{"formula": "low-density amorphous InGaZnO₄ (4.75 g/cm³)", "case": "In atom (bonded to 5 O; 3.77 Å from the defect) at an O vacancy (charge 0; the missing O was bonded to 2 In and 1 Ga; nearest metals In at 1.7 Å, Ga at 1.7 Å, In at 1.8 Å, Zn at 3.4 Å and In at 3.8 Å)", "xc": "r²SCAN", "remark": "such values missed their lab check, which had only other elements; a learned potential made the glass", "¹¹⁵In NMR quadrupolar coupling parameter C_Q [MHz]": -43, "electric field gradient asymmetry parameter": 0.45}